Calculated properties

underdense amorphous InGaZnO₄ of density 4.75 g/cm³, O atom (bonded to 1 In, 1 Ga and 2 Zn at 1.84 to 2.20 Å), defect-free, quenched sample 1 by HSE06 on r2SCAN geometries (remark: such values missed their lab check; a learned potential made the glass) -> ¹⁷O C_Q 4.59 MHz